First-principles data

When Ti3TaAl8 (No. 44) is calculated with r2SCAN meta-GGA, the rms Fermi velocity is 4.15 10⁵ m/s, the unscreened plasma frequency along a is 3.74 eV, the b-axis plasma energy ħω_p is 3.44 eV and the c-axis plasma frequency is 2.90 eV.